First-principles data

crystal, symmetry, case, functional, remark, result
Co₃Si, No. 221, "neutral Si monovacancy, 32-site supercell", DFT (PBEsol), -, N(E) within ~0.4 eV of EF 1.549 states/eV per atom; spin polarisation of the electronic states near the Fermi level -29.88 %; largest local spin magnetic moment μ_spin 0.810 μB
Ni2Au3CuSn6, P-31m, "Ag substituting for Au (next to 2 Ni and 6 Sn), 1 in 9", DFT (PBEsol), -, N(E) within ~0.4 eV of EF 0.406 states/eV per atom
thortveitite-type Mn₂As₂O₇(110) slab, -, film thickness 5.2 Å, PBEsol+SOC, not the ground state, net spin moment 0.91 μB/atom
ZnCdMnNbO6, P1, -, r2SCAN+rVV10, -, hole eff. mass (directional harmonic avg.) 1.250 m_e; largest local spin magnetic moment μ_spin 3.379 μB
Co₂Ni₃Al₂, No. 12, -, PBEsol+DMFT, -, largest lasting magnetic moment of any d shell in the paramagnetic regime 0.656 μB; largest instantaneous d-electron local moment 1.532 μB; quasiparticle mass enhancement factor m*/mb 1.932
BaScZn2, P4/mmm, "(110) surface, 7.5 Å film", DFT (PBEsol), -, N(E) within ~0.2 eV of EF 1.038 states/eV per atom
Zr₂Ta₃Ge₄, No. 14, "Ta-site Nb (14-fold site), 1-in-12 replacement", HSE06 hybrid DFT, -, substitutional energy -0.26 eV
VOF₂, No. 44, -, HSE06+D3, -, calculated E_gap 3.64 eV
BaAu₂GaGe, No. 129, -, r2SCAN meta-GGA, -, a 4.627 Å; lattice constant c 10.59 Å; mass per unit volume 9.867 g/cm³; average nearest-neighbor distance 2.827 Å; minimum atomic pair distance r_min 2.655 Å
Cd5HgTe6, P31m, -, HSE06 hybrid DFT, doubtful: it includes the strain energy of another functional's geometry, mixing enthalpy with respect to P63mc HgTe and P63mc CdTe 1.477 meV/atom
TiTaAl₄, No. 119, -, MVS, -, N(E) within ~0.4 eV of EF 0.422 states/eV per atom
Sr₃B₂O₆, No. 167, -, DFT (PBEsol), -, calculated largest energy gap near the Fermi level 4.592 eV; calculated HOMO-LUMO gap 4.592 eV
ZrTa₅Ru₆(001) slab, No. 10, film thickness 13.6 Å, DFT (PBEsol), -, N(E) within ~0.2 eV of EF 0.675 states/eV per atom
KZnAs, No. 187, "As-site S, 1-in-12 replacement", AM05, doubtful: it includes the strain energy of another functional's geometry, substitutional energy -0.24 eV
LaInAl, No. 157, "In-site Sn, 1-in-9 replacement", r2SCAN meta-GGA, -, substitutional energy -0.13 eV
Mg2CdZnO4, P-4m2, "Ag substituting for Zn, 1 in 8", HSE06 hybrid DFT, doubtful: it includes the strain energy of another functional's geometry, substitutional energy 4.39 eV
ZrCoZn(101̄0) slab, No. 189, film thickness 17.6 Å, rVV10, doubtful: it includes the strain energy of another functional's geometry, surface formation energy 2.06 J m-2
KRb₃Al₄As₄O₂, No. 1, -, HSE06 hybrid DFT, -, calculated E_gap 2.61 eV
HfTi₃O₈, No. 71, -, r2SCAN meta-GGA, -, a 6.051 Å; unit cell dimension b 6.561 Å; lattice constant c 6.613 Å
InGaSSe(100) slab, No. 31, film thickness 5.8 Å, HISS, -, CBM depth below vacuum 4.89 eV
WPt₅, No. 155, -, PET-MAD-S 1.6 (machine-learned potential), -, E_f -0.17 eV atom⁻¹
Au₆Ag₅Ge, No. 71, -, SG4, -, calculated E_gap 0.00 eV
Au2SnBi, Pmmn, "(100) surface, 4.4 Å film", vdW-DF3-opt1, -, work function Φ 4.27 eV
Sc₂Zr₃N₄(101̄0) slab, No. 164, film thickness 5.6 Å, HSE06 hybrid DFT, -, work function Φ 3.52 eV
InAlPSb(010) slab, No. 9, film thickness 17.0 Å, HSE06 hybrid DFT, -, calculated E_gap 1.50 eV
Cd2OSe, Cmc21, "(100) surface, 5.6 Å film", r2SCAN+D3(BJ)-ATM, doubtful: it includes the strain energy of another functional's geometry, surface formation energy 0.75 J m-2
CsRbK2OI2, I4mm, -, r2SCAN meta-GGA, -, a 5.428 Å; lattice constant c 18.48 Å
B-Ta2O5, C2/c, "Ir substituting for Ta, 25% Ir", HISS, -, calculated HOMO-LUMO gap 1.933 eV; cell spin magnetic moment 2 μB; largest local spin magnetic moment μ_spin 1.032 μB
V₃Fe₂(110) slab, No. 123, film thickness 8.1 Å, DFT (PBEsol), -, N(E) within ~0.2 eV of EF 1.061 states/eV per atom; spin polarisation of the electronic states near the Fermi level 0.18 %; largest local spin magnetic moment μ_spin 0.380 μB
Ti₃FeIr₂(101) slab, No. 123, film thickness 8.4 Å, BLYP, doubtful, N(E) within ~0.2 eV of EF 0.749 states/eV per atom
Hf₄ZnN₂, No. 11, "neutral Hf monovacancy (3-fold site), 28-atom simulation cell, with respect to the elemental phases", r2SCAN meta-GGA, -, formation energy E_f 2.82 eV
SrPtCuAs₂, No. 129, -, N12, doubtful: it includes the strain energy of another functional's geometry, E_f -0.61 eV atom⁻¹